Computed values

r2SCAN+rVV10 gives orthorhombic AlIn2Cs2 (Immm) a shear elastic modulus of 16 GPa and an E of 38 GPa.
r2SCAN meta-GGA predicts that the (10-11) facet of rhombohedral YKTe2 (R-3m) has an E_surf of 0.4 J m-2.